Compound	Symmetry	System	Method	Remark	Result
Ca5Ir3O12	No. 189	-	DFT (PBEsol)	-	N(E) within ~0.4 eV of EF 0.519 states/eV per atom
Mo3Ir	No. 223	-	HISS	-	N(E) within ~0.4 eV of EF 0.828 states/eV per atom
Mo2CoNi	No. 123	neutral Mo-site vacancy, 32-site supercell	GAM	-	N(E) within ~0.4 eV of EF 0.980 states/eV per atom; DOS spin polarization near EF -3.21 %; M_tot per cell 6.6 μB; maximum local spin moment 1.102 μB
Sr4Mg3Al	No. 123	neutral Sr on the Mg site (8-fold site), 32-site supercell	HSE06 hybrid DFT	-	N(E) within ~0.4 eV of EF 0.673 states/eV per atom
Sc3Zr	No. 12	Nb-for-Sc substitution (site 1 of 3), 1/24 substitution	HSE06 hybrid DFT	-	N(E) within ~0.4 eV of EF 1.118 states/eV per atom
Nb5Te4	No. 87	W-for-Nb substitution (7-fold site), 1/15 substitution	r2SCAN meta-GGA	-	N(E) within ~0.4 eV of EF 0.589 states/eV per atom
CaTi2Ga4	No. 139	-	r2SCAN meta-GGA	-	N(E) within ~0.4 eV of EF 0.711 states/eV per atom; Voigt–Reuss–Hill shear modulus 51.61 GPa; modulus of elasticity (Hill average) 129.7 GPa; second-order elastic constant C11 150.1 GPa; second-order elastic constant C12 64.70 GPa; second-order elastic constant C13 67.70 GPa
Pt6Pd4Si5	No. 5	Ni-for-Pt substitution (site 5 of 6), 1/12 substitution	HSE06 hybrid DFT	-	N(E) within ~0.4 eV of EF 0.279 states/eV per atom
Ba3CaRu2O9	No. 164	Cu-for-Ru substitution, 25% Cu-doped	vdW-DF2	doubtful: a missing or small moment may come from starting with too little spin, or none	N(E) within ~0.4 eV of EF 0.731 states/eV per atom; M_tot per cell 0.015 μB; maximum local spin moment 0.010 μB
BaAuSbSe3	No. 11	Cd-for-Sb substitution, 1/4 substitution	r2SCAN meta-GGA	-	N(E) within ~0.4 eV of EF 0.095 states/eV per atom
Zr3V2C5	No. 166	Hf-for-Zr substitution (site 2 of 2), 1/12 substitution	r²SCAN+SOC	doubtful: the cells may differ in a second way, such as a distortion that only some of them made, so their differences needn't come from the stated change	N(E) within ~0.4 eV of EF 0.275 states/eV per atom
La2BiO2	I4/mmm	-	HSE12s	-	N(E) within ~0.4 eV of EF 0.136 states/eV per atom